Co2Ag2Cu [C2/m], (001) surface, 11.0 Å film by DFT-r2SCAN => electron work function 4.19 eV
Ni3Pd3AgBi [Amm2, #38] by DFT-PBEsol => bulk modulus B0 167 GPa
MgSeO4 [I-4, #82], (100) surface, 5.4 Å film by DFT-PBEsol => calculated band gap 3.86 eV
Ba2MoWO6 [Fm-3m] by DFT-PBEsol (remark: doubtful) => ΔH_mix relative to BaMoO3 (Pm-3m) and BaWO3 (Pm-3m) -15.40 meV per atom